Within r2SCAN, cubic BaSiF6 (space group Fm-3m) (+4.5% biaxial strain in the (001) plane) is found to have a static dielectric constant κ of 6.4.

cubic SrAg5 (space group F-43m) was studied in MS2, where its D(E) averaged from about 0.2 eV below to about 0.2 eV above E_F equals 0.466 states/eV per atom.